First-principles data

HSE06 ΔSCF on r2SCAN geometries gives an In atom (neighbours O at 2.00, 2.04, 2.06 and 2.18 Å; nearest metal In at 3.30 Å; 2.56 Å from the defect) at interstitial H (charge +1; as a hydroxyl; nearest metals Zn at 2.4 Å, Zn at 2.4 Å, In at 2.6 Å, Ga at 2.7 Å and In at 2.9 Å) in amorphous InGaZnO_x (In/Ga/Zn molar ratio 5/1/6) (remark: not checked against measurements; a learned potential made the glass; without the cell's charged background, about 0.2 eV higher per unit of positive charge) an In 3d XPS binding energy shift vs. the mean over In atoms in the defect-free film of 0.53 eV.
HSE06 ΔSCF on r2SCAN geometries predicts that an In atom (with a share of the trapped electrons; neighbours O at 2.21, 2.25, 2.30, 2.31 and 2.32 Å; nearest metal Ga at 2.75 Å; 1.69 Å from the defect) at an O vacancy with one H 2.3 Å away (charge -1; as H on metal; the missing O was bonded to 1 In, 2 Ga and 1 Zn; the metals nearest to the vacant site are Ga at 1.6 Å, In at 1.7 Å, Ga at 2.5 Å, Zn at 2.6 Å and In at 3.7 Å) in amorphous InGaZnO_x (In/Ga/Zn molar ratio 1/2/1) (remark: not checked against measurements; a learned potential made the glass; metals trap two of the electrons, and in HSE06 such forms are almost never as stable as charge +1; without the cell's charged background, about 0.2 eV higher per unit of positive charge) has an In 3d XPS binding energy shift vs. the mean over In atoms in the defect-free film of -0.49 eV.
PBEsol ΔSCF on HSE06 geometries predicts that an In atom (bonded to 6 O at 2.05 to 2.35 Å; 3.6 Å from the defect's centre; 2.4 Å into the amorphous InGa3Zn2O8 from the interface) at an O vacancy with added 2 H (charge +4; 1.0 Å into the amorphous HfO2 from the interface) in a stack of a-HfO2/a-InGa3Zn2O8 stack (remark: atoms' shifts narrowly missed their lab check; one small model of the interface; includes a wider rearrangement of the stack; the passivant doesn't stay bonded at the defect) has a ΔBE(In 3d) vs. the interior mean of defect-free amorphous InGa3Zn2O8 of 0.47 eV, an In 3d binding energy shift due to initial-state effects, relative to the line averaged over the interior of the amorphous InGa3Zn2O8 before the defect is introduced of 0.51 eV and an In 3d final-state shift, referenced to the mean peak position in the interior of the pristine amorphous InGa3Zn2O8 of -0.04 eV.
HSE06 ΔSCF on r2SCAN geometries predicts that an In atom (neighbours O at 2.09, 2.26, 2.27, 2.29, 2.31 and 2.34 Å; nearest metal Ga at 3.08 Å; 3.84 Å from the defect) at an O vacancy (charge +2; the missing O was bonded to 2 In and 1 Ga; nearest metals Ga at 1.8 Å, In at 2.0 Å, In at 2.5 Å, In at 3.4 Å and Zn at 3.5 Å) in amorphous InGaZnO_x (In/Ga/Zn molar ratio 3/1/1) (remark: not checked against measurements; a learned potential made the glass; includes a lasting rearrangement of the glass; without the cell's charged background, about 0.2 eV higher per unit of positive charge) has an In 3d XPS binding energy shift vs. the mean over In atoms in the defect-free film of 0.91 eV.
LAK ΔSCF on r2SCAN geometries predicts that an In atom (neighbours O at 2.06, 2.07, 2.18 and 2.23 Å; H at 1.83 Å; nearest metal Zn at 3.22 Å; 1.83 Å from the defect) at an O vacancy holding one H (charge -1; as H on metal; the missing O was bonded to 3 In; nearest metals In at 1.8 Å, In at 2.0 Å, In at 3.0 Å, In at 3.5 Å and Zn at 3.5 Å) in amorphous InZnO_x (In/Zn = 2/1) (remark: not checked against measurements; a learned potential made the glass; it may ionize in a larger cell; metals trap two of the electrons, and in HSE06 such forms are almost never as stable as charge +1; includes a lasting rearrangement of the glass; without the cell's charged background, about 0.2 eV higher per unit of positive charge) has an In 3d XPS binding energy shift vs. the mean over In atoms in the defect-free film of -0.17 eV.
r2SCAN ΔSCF gives the nearest metal to an H on metal at an O vacancy holding one H (charge -1; with two electrons trapped on metals) in amorphous InGaZnO_x (In/Ga/Zn molar ratio 2/1/2) (remark: not checked against measurements; a learned potential made the glass; without the cell's charged background, about 0.2 eV higher per unit of positive charge; most sites may ionize in a larger cell; some sites aren't minima in HSE06; some sites include a lasting rearrangement of the glass; most sites are probably less stable than at charge +1) an In 3d XPS binding-energy shift from the element's average in the defect-free film (mean over 10 In-occupied sites) of -0.11 eV, a minimum In 3d core-level binding-energy shift over 10 In sites (relative to the In mean in the defect-free film) of -0.39 eV, a XPS binding-energy shift of In 3d from the indium average in the defect-free film (highest value among 10 sites where the probed atom is In) of 0.19 eV, an average In 3d BE shift for the 3 sites with 4 O and 1 H nearest neighbors (vs. the In mean in the defect-free film) of -0.15 eV and an average In 3d BE shift for the 7 sites with 5 O and 1 H nearest neighbors (vs. the In mean in the defect-free film) of -0.09 eV.
r2SCAN ΔSCF predicts that the metal atom (of those within 4 Å) whose 1s level changes most at interstitial H (charge +1) in amorphous InGaZnO_x (In/Ga/Zn molar ratio 2/1/3) (remark: not checked against measurements; a learned potential made the glass; without the cell's charged background, about 0.2 eV higher per unit of positive charge; some sites include a lasting rearrangement of the glass) has a ΔE_B(In 3d) relative to the In average in the defect-free film (mean of the 6 sites coordinated to 5 O) of 0.28 eV and a ΔE_B(In 3d) relative to the In average in the defect-free film (mean of the 5 sites coordinated to 6 O) of 0.05 eV.
r2SCAN ΔSCF predicts that an In atom (with a share of the trapped electrons; neighbours O at 2.16, 2.20 and 2.28 Å; nearest metal Ga at 2.83 Å; 2.54 Å from the defect) at interstitial H (charge -1; as a hydroxyl; nearest metals Ga at 2.4 Å, Ga at 2.5 Å, In at 2.5 Å, Ga at 3.3 Å and Ga at 3.5 Å) in amorphous In-Ga-Zn oxide (In:Ga:Zn = 1:4:1) (remark: not checked against measurements; a learned potential made the glass; the structure isn't a minimum in HSE06; metals trap two of the electrons, and in HSE06 such forms are almost never as stable as charge +1; includes a lasting rearrangement of the glass; without the cell's charged background, about 0.2 eV higher per unit of positive charge) has an In 3d XPS binding energy shift vs. the mean over In atoms in the defect-free film of -0.70 eV.
HSE06 ΔSCF on r2SCAN geometries predicts that an In atom (neighbours O at 2.07, 2.10, 2.17 and 2.21 Å; H at 1.82 Å; nearest metal Zn at 3.13 Å; 1.82 Å from the defect) at an O vacancy holding two H (charge 0; as two H on metals; the missing O was bonded to 1 In and 3 Zn; nearest metals In at 2.0 Å, Zn at 2.1 Å, Zn at 2.1 Å, Zn at 2.3 Å and In at 3.3 Å) in amorphous In-Zn oxide (In:Zn = 1:3) (remark: not checked against measurements; a learned potential made the glass) has an In 3d XPS binding energy shift vs. the mean over In atoms in the defect-free film of -0.09 eV.
HSE06 ΔSCF on r2SCAN geometries gives an In atom (neighbours O at 2.15, 2.18, 2.20 and 2.33 Å; H at 1.74 Å; nearest metal Zn at 3.33 Å; 1.74 Å from the defect) at interstitial H (charge -1; as H on metal; nearest metals In at 1.7 Å, Zn at 2.2 Å, Ga at 3.0 Å, In at 3.1 Å and In at 3.5 Å) in amorphous In-Ga-Zn oxide (In:Ga:Zn = 10:1:1) (remark: not checked against measurements; a learned potential made the glass; usually not the lowest form at this charge; includes a lasting rearrangement of the glass; without the cell's charged background, about 0.2 eV higher per unit of positive charge) an In 3d XPS binding energy shift vs. the mean over In atoms in the defect-free film of 0.32 eV.
r2SCAN ΔSCF predicts that an In atom (neighbours O at 2.10, 2.14, 2.32, 2.33 and 2.44 Å; H at 1.85 Å; nearest metal In at 3.15 Å; 1.85 Å from the defect) at an O vacancy holding one H (charge +1; as H on metal; the missing O was bonded to 3 In; nearest metals In at 2.1 Å, In at 2.3 Å, In at 2.5 Å, In at 3.1 Å and In at 3.2 Å) in amorphous InGaZnO_x (In/Ga/Zn molar ratio 4/1/1) (remark: not checked against measurements; a learned potential made the glass; without the cell's charged background, about 0.2 eV higher per unit of positive charge) has an In 3d XPS binding energy shift vs. the mean over In atoms in the defect-free film of 0.33 eV.
LAK ΔSCF on r2SCAN geometries gives an In atom (with a share of the trapped electrons; neighbours O at 2.13, 2.14, 2.19 and 2.33 Å; nearest metal In at 2.92 Å; 2.01 Å from the defect) at an O vacancy (charge 0; the missing O was bonded to 4 In; nearest metals In at 1.4 Å, In at 2.0 Å, In at 2.4 Å, In at 2.5 Å and Zn at 3.3 Å) in amorphous InZnO_x (In/Zn = 1/1) (remark: not checked against measurements; a learned potential made the glass) an In 3d XPS binding energy shift vs. the mean over In atoms in the defect-free film of 0.04 eV.
HSE06 ΔSCF on r2SCAN geometries predicts that an In atom (neighbours O at 2.15, 2.18, 2.21, 2.24, 2.28 and 2.28 Å; nearest metal Zn at 3.00 Å) in amorphous InZnO_x (In/Zn = 1/2) (defect-free, quenched sample 5) (remark: not checked against measurements; a learned potential made the glass) has an In 3d XPS binding energy shift vs. the mean over In atoms in the defect-free film of 0.03 eV.
HSE06 ΔSCF gives an In atom (bonded to 4 O at 2.00 to 2.47 Å and 1 N at 2.15 Å; bonded to the added N; 0.1 Å into the amorphous SiO2 from the interface) at an O vacancy with added N (charge 0; spin moment 1 μB; 1.3 Å into the amorphous InGaZnO4 from the interface) in a stack of a-SiO2/a-InGaZnO4 stack (remark: atoms' shifts narrowly missed their lab check; one small model of the interface; the mean of any spin-split line) an In 3d chemical shift relative to the same atom in the absence of the defect of -0.07 eV.
r2SCAN ΔSCF gives an In atom (neighbours O at 2.10, 2.10, 2.12, 2.24 and 2.26 Å; nearest metal Ga at 3.18 Å; 2.59 Å from the defect) at interstitial H (charge +1; as a hydroxyl; nearest metals In at 2.6 Å, In at 2.6 Å, In at 2.8 Å, Ga at 2.8 Å and Ga at 3.0 Å) in amorphous In-Ga oxide (In:Ga = 2:1) (remark: not checked against measurements; a learned potential made the glass; without the cell's charged background, about 0.2 eV higher per unit of positive charge) an In 3d XPS binding energy shift vs. the mean over In atoms in the defect-free film of 0.44 eV.
HSE06 ΔSCF predicts that an In atom (bonded to 5 O at 2.04 to 2.32 Å; 3.2 Å from the defect's centre; 0.9 Å into the amorphous InGaZnO4 from the interface) at an O vacancy with added N (charge +4; spin moment 1 μB; 3.4 Å into the amorphous InGaZnO4 from the interface) in a stack of amorphous Al2O3 on amorphous InGaZnO4 (remark: atoms' shifts narrowly missed their lab check; one small model of the interface; the mean of any spin-split line; includes a wider rearrangement of the stack; an unsure alignment; atoms move off their sites; the defect has rebonded away from its first site) has an In 3d chemical shift relative to the same atom in the absence of the defect of 0.64 eV.
LAK ΔSCF on r2SCAN geometries predicts that an In atom (neighbours O at 2.10, 2.12, 2.13, 2.19, 2.22 and 2.45 Å; nearest metal Ga at 3.02 Å) in amorphous InGaO_x (In/Ga = 1/1) (defect-free, quenched sample 5) (remark: not checked against measurements; a learned potential made the glass) has an In 3d XPS binding energy shift vs. the mean over In atoms in the defect-free film of -0.02 eV.
r2SCAN ΔSCF predicts that Nb substituting for Hf next to In substituting for Hf (Nb_Hf–In_Hf) in monoclinic hafnia [P2_1/c] (charge 0, atom: In with 7 O at 2.09 to 2.35 Å, part of the defect) (remark: such values missed their lab check, which had only other elements) has an In 3d BE shift referenced to the indium-on-hafnium defect with charge -1 of 0.29 eV, an initial-state In 3d binding-energy shift with respect to the In_Hf defect with charge -1 of 0.30 eV and a core-hole screening contribution to the In 3d binding-energy shift with respect to substitutional In_Hf with charge -1 of -0.01 eV.
PBEsol ΔSCF on r2SCAN geometries gives In on Ga's site next to interstitial F in wurtzite GaN [P63mc] (charge -1, atom: In with 4 N at 2.12 to 2.13 Å and 1 F at 2.48 Å, part of the defect) (remark: such values missed their lab check, which had only other elements) an In 3d BE shift referenced to the indium-on-gallium defect with charge 0 of -0.39 eV.
LAK ΔSCF on r2SCAN geometries predicts that an In atom (neighbours O at 2.07, 2.11, 2.14 and 2.34 Å; H at 1.73 Å; nearest metal In at 3.45 Å; 1.73 Å from the defect) at interstitial H (charge -1; as H on metal; nearest metals In at 1.7 Å, In at 2.0 Å, In at 3.0 Å, In at 3.3 Å and In at 3.4 Å) in amorphous In-Ga oxide (In:Ga = 3:1) (remark: not checked against measurements; a learned potential made the glass; usually not the lowest form at this charge; without the cell's charged background, about 0.2 eV higher per unit of positive charge) has an In 3d XPS binding energy shift vs. the mean over In atoms in the defect-free film of -0.19 eV.
LAK ΔSCF on r2SCAN geometries predicts that an In atom (neighbours O at 2.07, 2.10, 2.11, 2.11 and 2.26 Å; nearest metal Ga at 2.91 Å; 2.33 Å from the defect) at an O vacancy (charge +2; the missing O was bonded to 4 In; nearest metals In at 2.3 Å, In at 2.5 Å, In at 2.6 Å, In at 2.9 Å and In at 3.2 Å) in amorphous InGaZnO_x (In/Ga/Zn molar ratio 3/2/1) (remark: not checked against measurements; a learned potential made the glass; without the cell's charged background, about 0.2 eV higher per unit of positive charge) has an In 3d XPS binding energy shift vs. the mean over In atoms in the defect-free film of 0.49 eV.
LAK ΔSCF on r2SCAN geometries gives a metal with a share of the trapped electrons at an O vacancy (charge 0) in a-InGaZnO4 (low density, 4.75 g/cc) (remark: not checked against measurements; a learned potential made the glass; some sites aren't minima in HSE06; some sites include a lasting rearrangement of the glass) a XPS binding-energy shift of In 3d from the indium average in the defect-free film (highest value among 34 sites where the probed atom is In) of 0.38 eV, a 1σ width of the In 3d core-level shift (CLS) distribution for the 34 sites where that species is In of 0.35 eV, a ΔE_B(In 3d) relative to the In average in the defect-free film (mean of the 16 sites coordinated to 3 O) of -0.14 eV and a ΔE_B(In 3d) relative to the In average in the defect-free film (mean of the 16 sites coordinated to 4 O) of -0.30 eV.
HSE06 ΔSCF on r2SCAN geometries predicts that an In atom (with a share of the trapped electrons; neighbours O at 2.09, 2.16, 2.27 and 2.50 Å; nearest metal In at 2.92 Å; 1.61 Å from the defect) at an O vacancy holding one H (charge -1; as H on metal; the missing O was bonded to 2 In and 2 Ga; nearest metals In at 1.6 Å, In at 2.1 Å, Ga at 2.2 Å, Ga at 2.3 Å and Zn at 3.4 Å) in amorphous InGaZnO_x (In/Ga/Zn molar ratio 2/3/1) (remark: not checked against measurements; a learned potential made the glass; metals trap two of the electrons, and in HSE06 such forms are almost never as stable as charge +1; without the cell's charged background, about 0.2 eV higher per unit of positive charge) has an In 3d XPS binding energy shift vs. the mean over In atoms in the defect-free film of -0.31 eV.
PBEsol ΔSCF on r2SCAN geometries gives an In monovacancy next to Se substituting for P (V_In–Se_P) in indium phosphide (charge -2, atom: In with 3 P at 2.55 to 2.56 Å and 1 Se at 2.65 Å, 2.6 Å from the defect) (remark: such values missed their lab check, which had only other elements; one k-point can split like atoms by about 0.3 eV) an In 3d core-level shift (CLS) referenced to the ideal bulk crystal of -0.24 eV.